DFT results

Ni3Al (Pm-3m), randomly placed Al vacancies, 48% Al-site defects, equivalent to 12.0 in every 100 lattice sites, spins initialized ferromagnetically; DFT (PBEsol) (remark: any ferromagnetism of this host is weak, and may not be real; the lattice partly rebuilt itself on relaxing; a cell changed shape, which a film might not allow); mean size of an atom's magnetic moment: 0.28 μB; largest size of an atom's magnetic moment: 0.70 μB